First-principles data

Within PBEsol+U+D3, monoclinic RbCuO₂(100) surface (#15) (12.7 Å film) (remark: doubtful: it includes the strain energy of another functional's geometry) is found to have a surface formation energy of 0.7 J m⁻².

Within PET-MAD-S 1.6 (machine-learned potential), tetragonal TaNbMo₂(110) surface (#123) (6.8 Å film) is found to have a surface formation energy of 2.8 J m⁻².

rhombohedral Ga₄AlP₃As₂(112̄0) surface (#160) (3.9 Å film) was studied in DFT-PBEsol, where its surface formation energy equals 0.7 J m⁻².

monoclinic In₂Ga₂S₃Se₃(100) surface (#5) (4.8 Å film) was studied in mBEEF (remark: doubtful: it includes the strain energy of another functional's geometry), where its surface formation energy equals 0.2 J m⁻².

rhombohedral RbPdF₆(112̄0) surface (#166) (7.7 Å film) was studied in HSE03 (remark: doubtful: it includes the strain energy of another functional's geometry), where its surface formation energy equals 0.0 J m⁻².

tetragonal SmAu₂Si₂(100) surface (#139) (6.4 Å film) was studied in DFT-PBEsol, where its surface formation energy equals 1.2 J m⁻².

Within DFT-PBEsol, tetragonal V₅Al₃(100) surface (#119) (3.7 Å film) is found to have a surface formation energy of 2.4 J m⁻².

orthorhombic RbAgH₂Br₄(010) surface (#23) (8.1 Å film) was studied in PET-OMat-S (machine-learned potential) (remark: doubtful: the cells may differ in a second way, such as a distortion that only some of them made, so their differences needn't come from the stated change), where its surface formation energy equals 0.0 J m⁻².